First-principles data

θ-Al2O3 (C2/m), Au migration by the interstitial mechanism, path: the lowest for long-range travel along one line, charge +1 by HSE06 (remark: a rival form or path lies close; not checked against measurements) -> ΔV_m (> 0 if the migration barrier rises under compression) 0.9 Å^3, rate of change of the diffusion barrier with equibiaxial tensile strain in the (001) plane -11 meV/%, strain derivative of the migration barrier for uniaxial stress along [100] (tensile strain positive) 34 meV/%
rutile GeO2 (P42/mnm), Sb migration by the interstitial mechanism, path: the lowest for long-range travel, charge +3 by r²SCAN (remark: a rival form or path lies close; not checked against measurements) -> ΔV_m (> 0 if the migration barrier rises under compression) 1.2 Å^3, rate of change of the diffusion barrier with equibiaxial tensile strain in the (001) plane -180 meV/%, (∂E_m/∂ε)_min over orientations, uniaxial stress along [100], tension positive -130 meV/%, max. dE_m/dε over orientations (uniaxial stress ∥ [100], tensile ε > 0) 35 meV/%